Relaxed structures from a DFT study of PH3 adsorbed on hydroxylated tetragonal SrTiO3(001), SrO-ended, with 3.3 OH that bridge two Sr and 3.3 lattice OH per nm²

They can include metastable forms and reference structures, such as a clean host or a free molecule. Learned potentials proposed many of the starting structures, and made any amorphous part.

A slab (H19O64PSr24Ti16), relaxed in r2SCAN+rVV10 with the first 52 atoms held:
124
Lattice="11.0046 0 0 0 11.0046 0 0 0 30" pbc="T T F"
H 7.202 3.811 5.001
H 1.052 4.454 5.002
H 1.699 9.312 5
H 6.559 9.95 5.001
O 7.132 3.881 5.954
O 1.125 4.382 5.954
O 1.627 9.383 5.953
O 6.628 9.88 5.954
H 8.071 2.937 6.75
H 2.567 8.441 6.75
H 5.689 10.823 6.749
H 0.185 5.322 6.752
O 5.189 0.32 7.47
O 8.568 2.433 7.471
O 10.689 5.822 7.472
O 3.065 7.939 7.47
Sr 2.659 0.046 7.571
O 10.838 0.168 7.592
O 2.918 2.586 7.591
Sr 0.096 2.71 7.569
Sr 5.461 2.849 7.569
Sr 2.797 5.41 7.571
Sr 8.16 5.549 7.572
O 5.336 5.67 7.591
O 8.421 8.091 7.593
Sr 5.598 8.211 7.57
Sr 10.963 8.352 7.569
Sr 8.299 10.91 7.571
O 6.912 4.096 9.231
O 1.341 4.164 9.23
O 1.41 9.598 9.231
O 6.843 9.667 9.232
Ti 10.989 0.018 9.427
O 6.875 1.38 9.446
Ti 2.769 2.735 9.428
O 9.629 4.127 9.438
Ti 5.487 5.519 9.428
O 1.373 6.882 9.445
Ti 8.273 8.237 9.431
O 4.128 9.629 9.438
Ti 5.491 0.014 9.511
O 1.373 1.379 9.488
Ti 8.268 2.739 9.513
O 4.128 4.127 9.488
Ti 10.993 5.516 9.513
O 6.875 6.882 9.488
Ti 2.765 8.243 9.513
O 9.63 9.63 9.49
O 4.135 1.363 9.721
O 9.615 1.387 9.721
O 4.112 6.889 9.72
O 9.636 6.866 9.723
Sr 2.698 0.038 11.432
Sr 0.051 2.713 11.434
Sr 5.467 2.803 11.431
O 2.593 2.908 11.43
O 8.106 2.907 11.43
O 0.146 5.349 11.429
O 5.66 5.349 11.429
Sr 2.786 5.452 11.431
Sr 8.201 5.538 11.431
Sr 5.552 8.216 11.43
Sr 10.971 8.305 11.437
O 2.606 8.416 11.432
O 8.095 8.415 11.436
O 0.155 10.85 11.435
O 5.65 10.85 11.432
Sr 8.292 10.954 11.433
O 4.134 1.363 13.144
O 9.615 1.385 13.148
O 4.115 6.891 13.14
O 9.631 6.864 13.146
Ti 5.494 0.013 13.346
Ti 8.269 2.738 13.346
Ti 10.993 0.012 13.442
O 1.373 1.382 13.38
O 6.877 1.381 13.412
Ti 2.771 2.738 13.432
O 4.129 4.128 13.363
O 9.632 4.123 13.425
Ti 5.486 5.521 13.431
Ti 10.996 5.517 13.351
O 1.373 6.883 13.403
O 6.873 6.884 13.372
Ti 2.763 8.241 13.353
Ti 8.276 8.237 13.435
O 4.131 9.628 13.441
O 9.631 9.626 13.381
O 6.915 4.098 13.626
O 1.344 4.165 13.626
O 1.414 9.602 13.636
O 6.846 9.67 13.636
Sr 2.675 0.065 15.287
O 10.83 0.166 15.277
O 2.926 2.604 15.271
Sr 0.089 2.708 15.292
Sr 5.47 2.861 15.294
Sr 2.789 5.396 15.301
Sr 8.171 5.545 15.278
O 5.331 5.663 15.269
O 8.399 8.092 15.282
Sr 5.588 8.201 15.287
Sr 10.981 8.356 15.337
Sr 8.295 10.913 15.294
O 5.206 0.334 15.391
O 8.56 2.435 15.395
O 10.704 5.816 15.374
O 3.052 7.917 15.39
H 8.074 2.943 16.119
H 0.184 5.318 16.11
H 2.589 8.45 16.115
H 5.702 10.813 16.092
O 7.145 3.9 16.917
O 1.106 4.374 16.917
O 1.71 9.438 16.903
O 6.615 9.871 16.948
H 7.21 3.838 17.871
H 1.026 4.461 17.868
H 1.686 9.332 17.855
H 6.377 10.075 17.855
H 8.477 6.586 17.985
P 9.278 7.751 18.131
H 8.18 8.645 18.097
H 9.34 7.63 19.547

A slab (H19O64PSr24Ti16), relaxed in r2SCAN+rVV10 with the first 52 atoms held:
124
Lattice="11.0046 0 0 0 11.0046 0 0 0 30" pbc="T T F"
H 7.202 3.811 5.001
H 1.052 4.454 5.002
H 1.699 9.312 5
H 6.559 9.95 5.001
O 7.132 3.881 5.954
O 1.125 4.382 5.954
O 1.627 9.383 5.953
O 6.628 9.88 5.954
H 8.071 2.937 6.75
H 2.567 8.441 6.75
H 5.689 10.823 6.749
H 0.185 5.322 6.752
O 5.189 0.32 7.47
O 8.568 2.433 7.471
O 10.689 5.822 7.472
O 3.065 7.939 7.47
Sr 2.659 0.046 7.571
O 10.838 0.168 7.592
O 2.918 2.586 7.591
Sr 0.096 2.71 7.569
Sr 5.461 2.849 7.569
Sr 2.797 5.41 7.571
Sr 8.16 5.549 7.572
O 5.336 5.67 7.591
O 8.421 8.091 7.593
Sr 5.598 8.211 7.57
Sr 10.963 8.352 7.569
Sr 8.299 10.91 7.571
O 6.912 4.096 9.231
O 1.341 4.164 9.23
O 1.41 9.598 9.231
O 6.843 9.667 9.232
Ti 10.989 0.018 9.427
O 6.875 1.38 9.446
Ti 2.769 2.735 9.428
O 9.629 4.127 9.438
Ti 5.487 5.519 9.428
O 1.373 6.882 9.445
Ti 8.273 8.237 9.431
O 4.128 9.629 9.438
Ti 5.491 0.014 9.511
O 1.373 1.379 9.488
Ti 8.268 2.739 9.513
O 4.128 4.127 9.488
Ti 10.993 5.516 9.513
O 6.875 6.882 9.488
Ti 2.765 8.243 9.513
O 9.63 9.63 9.49
O 4.135 1.363 9.721
O 9.615 1.387 9.721
O 4.112 6.889 9.72
O 9.636 6.866 9.723
Sr 2.701 0.038 11.435
Sr 0.051 2.714 11.432
Sr 5.464 2.802 11.431
O 2.595 2.911 11.434
O 8.105 2.906 11.432
O 0.149 5.346 11.431
O 5.658 5.344 11.43
Sr 2.785 5.453 11.434
Sr 8.203 5.539 11.431
Sr 5.554 8.22 11.428
Sr 10.97 8.306 11.431
O 2.603 8.411 11.431
O 8.096 8.416 11.428
O 0.158 10.852 11.432
O 5.648 10.854 11.431
Sr 8.289 10.954 11.433
O 4.139 1.37 13.147
O 9.62 1.391 13.148
O 4.12 6.894 13.138
O 9.642 6.87 13.137
Ti 5.486 0.011 13.348
Ti 8.262 2.739 13.348
Ti 10.988 0.013 13.434
O 1.377 1.376 13.378
O 6.878 1.377 13.419
Ti 2.764 2.738 13.439
O 4.125 4.134 13.381
O 9.627 4.13 13.431
Ti 5.484 5.522 13.428
Ti 10.99 5.516 13.353
O 1.378 6.878 13.413
O 6.882 6.88 13.361
Ti 2.761 8.236 13.352
Ti 8.271 8.236 13.431
O 4.126 9.632 13.43
O 9.629 9.631 13.368
O 6.911 4.094 13.628
O 1.34 4.162 13.638
O 1.41 9.595 13.633
O 6.844 9.666 13.627
Sr 2.658 0.046 15.296
O 10.834 0.159 15.273
O 2.921 2.591 15.278
Sr 0.078 2.695 15.287
Sr 5.46 2.836 15.284
Sr 2.79 5.391 15.325
Sr 8.155 5.548 15.293
O 5.359 5.686 15.268
O 8.418 8.089 15.268
Sr 5.594 8.22 15.286
Sr 10.961 8.356 15.3
Sr 8.292 10.908 15.294
O 5.19 0.315 15.393
O 8.554 2.436 15.394
O 10.691 5.835 15.387
O 3.064 7.925 15.391
H 8.052 2.939 16.111
H 0.163 5.312 16.11
H 2.57 8.431 16.113
H 5.688 10.819 16.117
O 7.106 3.877 16.921
O 1.064 4.345 16.903
O 1.637 9.378 16.91
O 6.624 9.876 16.911
H 4.901 5.543 17.481
H 3.85 3.796 17.81
H 7.226 3.78 17.867
H 1.021 4.424 17.857
H 1.707 9.311 17.863
H 6.557 9.946 17.864
P 4.464 4.801 18.614
H 3.236 5.511 18.753

A slab (H19O64PSr24Ti16), relaxed in r2SCAN+rVV10 with the first 52 atoms held:
124
Lattice="11.0046 0 0 0 11.0046 0 0 0 30" pbc="T T F"
H 7.202 3.811 5.001
H 1.052 4.454 5.002
H 1.699 9.312 5
H 6.559 9.95 5.001
O 7.132 3.881 5.954
O 1.125 4.382 5.954
O 1.627 9.383 5.953
O 6.628 9.88 5.954
H 8.071 2.937 6.75
H 2.567 8.441 6.75
H 5.689 10.823 6.749
H 0.185 5.322 6.752
O 5.189 0.32 7.47
O 8.568 2.433 7.471
O 10.689 5.822 7.472
O 3.065 7.939 7.47
Sr 2.659 0.046 7.571
O 10.838 0.168 7.592
O 2.918 2.586 7.591
Sr 0.096 2.71 7.569
Sr 5.461 2.849 7.569
Sr 2.797 5.41 7.571
Sr 8.16 5.549 7.572
O 5.336 5.67 7.591
O 8.421 8.091 7.593
Sr 5.598 8.211 7.57
Sr 10.963 8.352 7.569
Sr 8.299 10.91 7.571
O 6.912 4.096 9.231
O 1.341 4.164 9.23
O 1.41 9.598 9.231
O 6.843 9.667 9.232
Ti 10.989 0.018 9.427
O 6.875 1.38 9.446
Ti 2.769 2.735 9.428
O 9.629 4.127 9.438
Ti 5.487 5.519 9.428
O 1.373 6.882 9.445
Ti 8.273 8.237 9.431
O 4.128 9.629 9.438
Ti 5.491 0.014 9.511
O 1.373 1.379 9.488
Ti 8.268 2.739 9.513
O 4.128 4.127 9.488
Ti 10.993 5.516 9.513
O 6.875 6.882 9.488
Ti 2.765 8.243 9.513
O 9.63 9.63 9.49
O 4.135 1.363 9.721
O 9.615 1.387 9.721
O 4.112 6.889 9.72
O 9.636 6.866 9.723
Sr 2.7 0.042 11.433
Sr 0.05 2.717 11.437
Sr 5.465 2.803 11.434
O 2.593 2.908 11.434
O 8.103 2.902 11.429
O 5.656 5.346 11.43
O 0.155 5.353 11.432
Sr 2.788 5.451 11.431
Sr 8.202 5.538 11.431
Sr 5.554 8.219 11.431
Sr 10.969 8.306 11.432
O 2.598 8.408 11.432
O 8.096 8.414 11.429
O 0.159 10.85 11.436
O 5.651 10.855 11.43
Sr 8.288 10.955 11.43
O 4.132 1.362 13.148
O 9.612 1.378 13.147
O 4.111 6.886 13.144
O 9.639 6.867 13.139
Ti 5.491 0.02 13.345
Ti 2.767 8.25 13.348
Ti 10.987 0.024 13.433
O 1.369 1.379 13.382
O 6.871 1.379 13.419
Ti 2.763 2.741 13.442
Ti 8.27 2.749 13.351
O 4.13 4.125 13.379
O 9.631 4.125 13.409
Ti 5.488 5.524 13.431
Ti 10.995 5.519 13.353
O 1.372 6.883 13.434
O 6.876 6.882 13.364
Ti 8.271 8.239 13.431
O 4.128 9.628 13.418
O 9.633 9.626 13.371
O 6.913 4.096 13.625
O 1.345 4.166 13.637
O 1.413 9.597 13.635
O 6.845 9.666 13.626
Sr 2.66 0.045 15.292
O 10.841 0.144 15.283
O 2.915 2.579 15.277
Sr 0.099 2.728 15.337
Sr 5.46 2.844 15.293
Sr 2.814 5.426 15.287
Sr 8.148 5.545 15.299
O 5.352 5.677 15.271
O 8.413 8.086 15.269
Sr 5.61 8.223 15.295
Sr 10.952 8.346 15.29
Sr 8.295 10.924 15.275
O 5.185 0.31 15.395
O 8.56 2.448 15.375
O 10.668 5.809 15.39
O 3.079 7.954 15.391
H 8.068 2.937 16.11
H 0.195 5.343 16.114
H 2.559 8.453 16.095
H 5.694 10.827 16.118
O 7.127 3.864 16.917
O 1.18 4.46 16.903
O 1.624 9.372 16.948
O 6.651 9.899 16.916
H 7.212 3.787 17.868
H 1.071 4.441 17.855
H 1.82 9.141 17.858
H 6.585 9.966 17.869
H 9.334 0.228 18.001
P 10.499 1.029 18.135
H 0.387 10.934 18.082
H 10.398 1.08 19.553
